rev-vdW-DF2 run on Si2H6 adsorbed on Si-terminated hexagonal MoSi2(10-11) finished: zero-point energy change on adsorption = 0.01 eV, net Bader charge on the adsorbate = -0.02 e, work function change on adsorption (one adsorbate per 1.07 nm²) = -0.15 eV, highest harmonic wavenumber of the adsorbate = 2158 cm-1
rev-vdW-DF2 run on atomic bromine adsorbed on molybdenum (110) finished: zero-point energy change on adsorption = 0.02 eV, net Bader charge on the adsorbate = -0.51 e, work function change on adsorption (one adsorbate per 1.12 nm²) = -0.12 eV, highest harmonic wavenumber of the adsorbate = 159 cm-1